Calculated properties

Within MACE-MPA-0 (machine-learned potential), ZnIn₂GeO₆ (R3) is found to have an atomic volume of 11.7 Å^3/atom.

Within PBEsol, InAl3N2As2 (Cm) is found to have an atomic volume of 16.6 Å^3/atom.